We ran r2SCAN on tetragonal Rh4PtGa5 [No. 123] and found that its absorption of a small sphere in water (400 to 700 nm) is 17 μm²/μm³ and its absorption of a small sphere in water (700 to 1350 nm) is 6.3 μm²/μm³. When orthorhombic Li4CrO4 [No. 63] is calculated with HSE06, the calculated band gap is 3.3 eV.